First-principles data

We ran PBEsol (partly with r²SCAN force constants) + T-matrix and Boltzmann transport on substitutional B on the O site in bromellite (beryllium monoxide) (charge -3, no free-carrier scattering, averaged over directions) (remark: the same calculation in r2SCAN missed its lab check on dopants that give free carriers; the defect's scattering is probably a little low) and found that its defect concentration nd that lowers κL by 10% at 300 K is 4.6e+18 per cm³ and its defect concentration nd that lowers κL by 50% at 300 K is 5.5e+19 per cm³.